Mg₃ZnAl₃ (P6₃/m), (0001) face, 11.7 Å thick / PET-MAD-S 1.6 (machine-learned potential) / surface energy 0.68 J m⁻²
Hf₂AlB₆ (P6/mmm), (10-10) face, 9.2 Å thick / PBEsol / surface energy 3.59 J m⁻²